Computed values

compound  space group  theory  valence-band spin splitting [meV]  linear-in-k valence-band spin-splitting parameter [eV Å]  spin-orbit-induced spin splitting in the conduction band [meV]  coefficient α of the linear-in-k spin splitting in the conduction band [eV Å]
Rb2PtSb2  Cmcm  r2SCAN + SOC  0.00  0.00  0.00  0.00